DFT results

Task: estimate the RPBE result for the As3NaZn4(10-14) surface (space group R-3m, no. 166) (remark: relaxed again to a volume 8% larger than its try's).
Answer: adsorption energy of H by RPBE 0.64 eV

Task: estimate the the study of doping limits (r²SCAN, against HSE06's band edges) result for MgSn2O3 (space group Pnma).
Answer: n-type doping limit below the conduction-band bottom 0.42 eV and p-type doping limit above the valence-band top -0.11 eV

Task: estimate the r2SCAN result for GaSe2 (space group Fdd2, no. 43).
Answer: bulk modulus 39 GPa

Task: estimate the r²SCAN+rVV10 result for Ca2CuO3 (dicalcium cuprate) (space group Immm, no. 71).
Answer: net magnetic moment 0.00 μB/atom

Task: estimate the r2SCAN result for HfTaV4 (space group F-43m) (remark: the magnetic order is undecided).
Answer: net magnetic moment 0.32 μB/atom

Task: estimate the r²SCAN+rVV10 result for the ordered ZnTe0.25S0.75(110) surface (space group P-43m, no. 215).
Answer: semilocal electron affinity 4.19 eV and semilocal ionisation energy 5.89 eV

Task: estimate the r2SCAN result for C15 LaNi2 (space group Fd-3m, no. 227).
Answer: root-mean-square Fermi velocity 4.22 10⁵ m/s, plasma frequency along a 3.67 eV, plasma frequency along b 3.67 eV and plasma frequency along c 3.67 eV

Q: What does PBEsol give for N at an interstitial site (N_i) in CSiTi2 MAX phase?
A: The volume that one added N atom takes up is 5.4 Å³ and the change of the cell's net moment with one N atom added is 0.00 μB.

Q: What does HSE06 give for AuP (space group Imma)?
A: The calculated least direct gap is 1.25 eV, the calculated band gap with spin-orbit coupling is 1.06 eV, the density is 7.63 g/cm³ and the energy above competing phases is -52 meV/atom.

Q: What does r2SCAN give for the AuGdMg(11-20) surface (space group P-62m, no. 189)?
A: The surface energy is 1.04 J/m2.

Task: estimate the r2SCAN result for the (21-30) surface of HfSe (space group P-6m2).
Answer: surface energy 1.66 J/m2

Task: estimate the r2SCAN result for the (120) surface of Ti5Si4 (space group Pnma).
Answer: surface energy 2.12 J/m2

Q: What does DD-RSH-CAM with spin-orbit coupling give for AgInS5Zn3 (space group P21, no. 4)?
A: The calculated band gap is 2.96 eV.

Task: estimate the r2SCAN result for Zr5As2Te4 (space group C2/m).
Answer: surface energy of the lowest termination of the easiest face 0.40 J/m² and work function of the lowest termination of the easiest face 3.96 eV

Q: What does r2SCAN give for FePd3 (space group I4/mmm, no. 139)?
A: The volume is 14.4 Å³/atom.

Q: What does r2SCAN give for FS13Sc10 (space group Pm, no. 6) (no spin)?
A: The calculated band gap is 0.00 eV.